First-principles data

[r2SCAN+rVV10] bare (111)-oriented copper surface, surface Cu atom (bonded to 9 Cu, and to Mg of the adsorbate; level with the adsorbate-free surface's top heavy atom; one of 4 alike) beside intact adsorbed MgCp2, adsorbate coverage of 1.14 per nm² (remark: partly dissociated, with a bond stretched by over 18%; at best metastable, as a reacted form is lower): lower end of the Cu–Cu bond-length range = 2.46 angstrom, max. Cu-Cu bond distance = 2.53 angstrom, copper–magnesium bond distance to the adsorbate = 3.01 angstrom